Simulation summary

1. LiTm(TeO<sub>3</sub>)<sub>2</sub> (R3, no. 146): r2SCAN+rVV10 bulk modulus 32 GPa
2. Ta<sub>2</sub>NbB<sub>3</sub>S<sub>2</sub> (P3m1, no. 156): r2SCAN+rVV10 magnetic moment 0.00 μB/atom